Simulation summary

| compound | symmetry | case | functional | remark | result |
|---|---|---|---|---|---|
| ScInGa2Se6 | P-3m1 | - | DFT-LDA | doubtful | D(E) averaged from about 0.2 eV below to about 0.2 eV above EF 0.298 states/eV per atom |
| MoZrN2 | P-3m1, #164 | - | GGA-PBE | - | D(E) averaged from about 0.2 eV below to about 0.2 eV above EF 0.315 states/eV per atom; ⟨vF⟩ 3.593 10⁵ m/s |
| PdNi | P-3m1, #164 | - | DFT-LDA | - | D(E) averaged from about 0.2 eV below to about 0.2 eV above EF 1.673 states/eV per atom; spin polarisation near the Fermi level -52.84 %; max. atomic spin moment ms 0.707 μB |
| CdGe2CuO4 | Pmm2, #25 | P = 6 GPa | PBE+rVV10L | - | D(E) averaged from about 0.2 eV below to about 0.2 eV above EF 0.406 states/eV per atom |
| CsCl-type InPd | - | - | PBE+SOC | - | D(E) averaged from about 0.2 eV below to about 0.2 eV above EF 0.380 states/eV per atom; ⟨vF⟩ 9.302 10⁵ m/s |
| NbSiC2 | R3m | +1.5% uniaxial strain along [1-100] | r²SCAN | - | D(E) averaged from about 0.2 eV below to about 0.2 eV above EF 0.419 states/eV per atom; ⟨vF⟩ 3.578 10⁵ m/s |
| D023 hafnium trialuminide | - | - | optB88-vdW | - | D(E) averaged from about 0.2 eV below to about 0.2 eV above EF 0.283 states/eV per atom |
| CoFe2Mn | P2/m, #10 | -2% (001) biaxial strain | r²SCAN | - | D(E) averaged from about 0.2 eV below to about 0.2 eV above EF 0.648 states/eV per atom; ⟨vF⟩ 3.237 10⁵ m/s; spin polarisation near the Fermi level -33.98 %; max. atomic spin moment ms 3.120 μB |
| CaPt5 | P6/mmm | on the lattice of BaPt5 | GGA-PBE | - | D(E) averaged from about 0.2 eV below to about 0.2 eV above EF 0.664 states/eV per atom |
| WBa3Se6 | Fm-3m, #225 | - | rSCAN | doubtful | D(E) averaged from about 0.2 eV below to about 0.2 eV above EF 0.320 states/eV per atom |
| ZnCaGeSb2 | P-6m2, #187 | - | LAK | - | D(E) averaged from about 0.2 eV below to about 0.2 eV above EF 0.300 states/eV per atom |
| Ru2Ge | P63/mmc, #194 | P = 4.5 GPa | DFT-LDA | - | D(E) averaged from about 0.2 eV below to about 0.2 eV above EF 1.542 states/eV per atom; spin polarisation near the Fermi level -14.32 %; max. atomic spin moment ms 0.289 μB |
| AlCuAg | P3m1, #156 | - | LDA (VWN) | - | D(E) averaged from about 0.2 eV below to about 0.2 eV above EF 0.308 states/eV per atom; ⟨vF⟩ 9.331 10⁵ m/s |
| W2N (ditungsten nitride) | P-31m, #162 | - | r²SCAN | - | D(E) averaged from about 0.2 eV below to about 0.2 eV above EF 0.518 states/eV per atom |
| GaAs (gallium monoarsenide) | Fm-3m, #225 | fixed InAs cell | RPBE | - | D(E) averaged from about 0.2 eV below to about 0.2 eV above EF 0.749 states/eV per atom; ⟨vF⟩ 7.935 10⁵ m/s |
| AuBSe2 | P3m1 | - | PBE+D3(BJ) | - | D(E) averaged from about 0.2 eV below to about 0.2 eV above EF 0.259 states/eV per atom |